Q: What does LDA give for a (11-20) slab of Sn2CGe (P3m1) (d_slab = 5.9 Å)?
A: The work function Φ is 4.25 eV.

Q: What does LDA give for a 2D sheet of 1T-CrTe2 (P-3m1) (number of layers: 4)?
A: The work function Φ is 5.37 eV.

Q: What does r²SCAN+D3(BJ) give for a (10-10) thin film of ScCuSi (scandium copper silicide) (about 11 Å thick, orientation given in the ordered crystal's axes, with cadmium in place of the outermost scandium)?
A: The work function Φ is 4.47 eV.

Task: estimate the r²SCAN+SOC result for a (11-20) slab of PdPtSbI (P3m1) (d_slab = 6.3 Å).
Answer: work function Φ 4.71 eV

Task: estimate the optB88-vdW result for the (10-10) surface of HfTaC2 (R-3m) (5.6 Å film).
Answer: work function Φ 4.50 eV

Task: estimate the PBE result for a (001) slab of orthorhombic Ag3Sn (d_slab = 15.8 Å).
Answer: work function Φ 4.22 eV

In experiments on Te (P3121), the work function is 4.7 eV (polycrystal, preferred literature value).
Q: What does TPSS give for a (10-11) slab of trigonal Te (P3121) (d_slab = 11.6 Å)?
A: The work function Φ is 5.22 eV.

Task: estimate the PBEsol result for a (010) slab of Ti2HfCN2 (Imm2) (d_slab = 8.7 Å).
Answer: work function Φ 3.07 eV

Task: estimate the PBEsol result for the (001) surface of WAl12 (Im-3) (11.3 Å film).
Answer: work function Φ 4.09 eV

Q: What does PBEsol give for a (010) thin film of TiGe2 (titanium germanide) (roughly 11 Å in thickness, outermost Ge sites occupied by Al)?
A: The work function Φ is 4.48 eV.

Q: What does PBEsol give for the (110) surface of V2MoRu (Fm-3m) (8.5 Å film)?
A: The work function Φ is 4.76 eV.

Q: What does LDA give for a (110) film of V2CB (about 8 Å thick ({100} on the underlying cubic axes))?
A: The work function Φ is 4.89 eV.

Task: estimate the PBEsol result for a (010) thin film of Co-Fe compound CoFe (~8 Å thick ({110} of the parent cubic lattice)).
Answer: work function Φ 5.06 eV

Q: What does r²SCAN give for the (100) surface of TiSi (Cmmm) (5.5 Å film)?
A: The work function Φ is 3.98 eV.

Q: What does r²SCAN give for a (11-20) slab of Ni-Fe compound NiFe (R-3m) (d_slab = 3.8 Å)?
A: The work function Φ is 3.97 eV.

Q: What does LDA give for the (001) surface of Ni3In2Bi2 (C2/m) (15.4 Å film)?
A: The work function Φ is 4.46 eV.